rev-vdW-DF2 gives an ordered monolayer of the carboxylic acid C7H6O2 (R-COOH → RCOO* + ½ H2, R = phenyl) on bare W(110) (3.54 molecules per nm², 1 per cell) (remark: not checked against measurements) a substrate work function before coating of 5.09 eV.
scalar-relativistic r2SCAN predicts that a single gas-phase pair of neutral B and Xe atoms (lowest state identified, negative values mean the xenon end is negative) has an electric dipole moment at an internuclear distance of 0.45 Å of 2.84 D, an electric dipole moment at an internuclear distance of 0.5 Å of 3.04 D, an electric dipole moment at an internuclear distance of 0.6 Å of 1.51 D, an electric dipole moment at an internuclear distance of 0.7 Å of -1.50 D, an electric dipole moment at an internuclear distance of 0.8 Å of -0.49 D and an electric dipole moment at an internuclear distance of 0.9 Å of 0.22 D.
DD-PBE0 on HSE06 geometries gives a silicon self-interstitial (Si(i)) in quartz (SiO2) [P3221, #154] (charge +1, spin 1/2, about C1 symmetry, nucleus: O with 2 Si at 1.59 to 1.60 Å, 3.29 Å from the atom with the most spin) (remark: the state is in doubt) an a_iso(¹⁷O) of -21.7 MHz, an anisotropic ¹⁷O hyperfine coupling constant b (A∥ = a + 2b) of -4.30 MHz, a nuclear quadrupole coupling constant of ¹⁷O of -5.67 MHz and a spin-up minus spin-down electron count in the atom's Voronoi cell of 0.025 electrons.
r2SCAN on r2SCAN+rVV10 geometries gives intact adsorbed iPrOH on a-HfO2 (6.7 OH/nm²) (surface coverage 0.84 nm⁻²) (remark: one small patch, and a learned potential made the glass) a vacuum level (VL) shift due to the adsorbate, referenced to the adsorbate-free surface of -0.17 eV.
hybrid DFT (HSE06) gives a hydrogen interstitial defect (H(i)) in diamond cubic Si [Fd-3m, #227] (spin magnetic moments of 1 and 0 μB in charge states 0 and -1, respectively, metastable in charge state 0) (remark: one charge is never the lowest (negative U); such values missed their lab check) a spectral width of the emission at T = 0 K (e⁻ capture, initial q = 0) of 0.15 eV and an emission FWHM at 0 K for hole capture in charge state -1 of 0.13 eV.
ωB97X-D3(BJ) gives gaseous TaCl4(dmae) (name: tetrachloro(2-dimethylaminoethoxo)tantalum) a narrowest Cl–Ta–N angle of 82 deg, a maximum bond angle θ(Cl-Ta-N) of 173 deg, a narrowest Cl–Ta–O angle of 89 deg, a maximum bond angle θ(Cl-Ta-O) of 155 deg and a bond angle ∠(N–Ta–O) of 73 deg.
HSE06 on r2SCAN geometries gives an O atom (bonded to 2 In and 1 Ga; 3.67 Å from the defect) at an O vacancy (charge 0; the missing O was bonded to 4 In; nearest metals In at 1.8 Å, In at 2.2 Å, In at 2.3 Å, In at 2.4 Å and Ga at 3.6 Å) in amorphous In-Ga-O with In:Ga = 3:1 (remark: such values missed their lab check; a learned potential made the glass) a nuclear quadrupole coupling constant C_Q of ¹⁷O of 6.32 MHz.
harmonic transition-state theory on RPBE//rev-vdW-DF2 predicts that the elementary step RuF5* + B* → RuF4* + BF* on Ru(0001) (remark: further bonds break past the saddle) has a log10 of the site-normalized forward rate constant in s⁻¹ at unit coverages, 200 °C of 5.5, a log10 of the site-normalized forward rate constant in s⁻¹ at unit coverages, 300 °C of 6.7, a log10 of the site-normalized forward rate constant in s⁻¹ at unit coverages, 400 °C of 7.6 and a log10 of the reverse rate constant in s⁻¹ at 300 °C, per site at unit coverages of -9.6.
B2GP-PLYP-D3(BJ)//ωB97X-D3(BJ) gives ion-pair production in the gas phase (e + Nb(O)H → NbO⁺ + H⁻ + e) (remark: not checked against measurements) a thermodynamic threshold energy at 0 K of 9.26 eV.
ωB97M-V/SMD//B3LYP-D4 gives the aqueous-phase silicon–carbon bond oxidation of SiF3-CH3 (a model cluster for a low-dielectric-constant organosilicate) with H2O2 as the oxidant (stepwise oxidative pathway, 1 M etchant, 3 added explicit waters) (remark: this method missed its lab check) a Gibbs free energy of the reactant complex relative to the separated reactants at 25 °C of 28.7 kJ/mol, a G(adduct intermediate) − G(separated reactants) at 25 °C of 54.0 kJ/mol and a free energy of the product complex with respect to the isolated reactants at 25 °C of -307.0 kJ/mol.
DFT (LDA) predicts that perovskite CaTiO3 with 2 Hf for Ti in 8 formula units (one quasi-random cell, stress-free, space group P21, pseudocubic axes a ≤ b ≤ c) (remark: the same calculation in r2SCAN+rVV10 missed its lab check) has a soft phonon frequency for polarization along a of 73 cm⁻¹, a soft-mode wavenumber along b of 117 cm⁻¹, a soft-mode wavenumber along c of 96 cm⁻¹, a ratio of the soft-mode dielectric strength to the ionic permittivity along a of 0.74, a soft-mode fraction of the ionic dielectric constant along b of 0.15 and a relative contribution of the soft mode to the lattice dielectric constant along c of 0.33.
rev-vdW-DF2 predicts that the elementary step CH3C(CH2)OH* → CH3C(CH)OH* + H* at the Al/Rh-terminated (110) surface of RhAl (remark: this method missed its lab check) has a transition-state energy relative to the adsorbed reactant of 0.46 eV and a transition-state energy referenced to the vapor-phase reactant of -0.64 eV.